Calculated properties

Within r²SCAN+rVV10, a Ge dangling bond back-bonded to three Si atoms near the SiO2/relaxed Si0.75Ge0.25(001) interface (0.5 Å into the Si0.75Ge0.25 from interface 2, total charge 0, reaction: Ge• + H2O → Ge-OH + H) (remark: one path at one site in one model; the released atom ends up bonded, not free; an end point may not be fully relaxed; the products have a lower arrangement; not checked against measurements) is found to have a reverse barrier of 0.53 eV and an energy change of the reaction (products minus reactants) of 1.25 eV.